Crystal & System & Functional & Remark & Excess normal force per unit width per face along the 7.17 Å cell edge (positive in tension) [N/m] & Excess stress per surface transverse to the 7.17 Å cell edge (positive values tensile) [N/m] & Magnitude of the excess shear force per unit length per face along the 7.17 Å cell edge [N/m] \\
\hline
polar o-phase (Pca21) ZrO2 (111) film with 2 layers of metal ions and vacuum on both sides & polar axis ∥ c, 1×2 cell (92 Å²), 1 O²⁻ per cell adsorbed on the (+) face and as many removed from the (−) face, signs from as-cut P & r2SCAN+rVV10 & not checked against measurements; the film left that phase as it relaxed, and what it became depends on the search & 2.92 & 2.01 & 0.79 \\